Computed values

compound	theory	valence band offset ΔE$_v$ (positive if lower in the substrate) [eV]	conduction band offset ΔE$_c$ (positive if lower in the substrate) [eV]
HfO$_2$(001) (Pbca) on top of SrO$_2$(001) (I4/mmm)	r²SCAN+rVV10 with HSE06 band edges	-0.25	1.05